{"formula": "B2 ScIr (111)", "sg": "Pm-3m, No. 221", "xc": "DFT-r2SCAN", "vacuum work function [eV]": 3.79}
{"formula": "Cr3Si-type Mo3Al (111)", "xc": "DFT-PBEsol", "vacuum work function [eV]": 4.18}
{"formula": "LaPd5", "sg": "P6/mmm", "case": "(10-13) surface", "xc": "DFT-r2SCAN", "vacuum work function [eV]": 4.20}
{"formula": "CsPaSc2As2Te2 (0001)", "sg": "R-3m, No. 166", "xc": "DFT-r2SCAN", "vacuum work function [eV]": 1.53}
{"formula": "Ta2NiOs3Rh2 (111)", "sg": "P-4m2, No. 115", "case": "spin polarization neglected", "xc": "DFT-r2SCAN", "vacuum work function [eV]": 4.58}
{"formula": "Co3In6Te", "sg": "I4/mmm", "case": "(111) surface", "xc": "DFT-r2SCAN", "vacuum work function [eV]": 4.13}
{"formula": "LaRh2B2 (105)", "sg": "I4/mmm, No. 139", "xc": "DFT-PBEsol", "vacuum work function [eV]": 3.19}
{"formula": "Ta4Pt2C3 (0001)", "sg": "P-3m1, No. 164", "xc": "DFT-r2SCAN", "vacuum work function [eV]": 4.39}
{"formula": "Lu4Sc11O21 (010)", "sg": "P-1, No. 2", "xc": "DFT-PBEsol", "vacuum work function [eV]": 1.57}
{"formula": "Ti2GeTe2", "sg": "P-3c1", "case": "(0001) surface", "xc": "r²SCAN+D4", "vacuum work function [eV]": 5.07}
{"formula": "ZrInAl2 (101)", "sg": "I4/mmm, No. 139", "xc": "DFT-r2SCAN", "vacuum work function [eV]": 4.30}
{"formula": "PaPt5Al (112)", "sg": "P4/mmm, No. 123", "xc": "DFT-r2SCAN", "vacuum work function [eV]": 4.67}
{"formula": "HfTaTc2 (211)", "sg": "Fm-3m, No. 225", "xc": "DFT-r2SCAN", "vacuum work function [eV]": 3.88}
{"formula": "LaTi3NbN5 (001)", "sg": "Pmmn, No. 59", "xc": "DFT-r2SCAN", "vacuum work function [eV]": 1.80}
{"formula": "Li8MgNi (110)", "sg": "P4/nmm, No. 129", "xc": "DFT-r2SCAN", "vacuum work function [eV]": 3.20}
{"formula": "BaTaO3", "sg": "Pm-3m", "case": "(100) surface", "xc": "r²SCAN+rVV10", "vacuum work function [eV]": 2.03}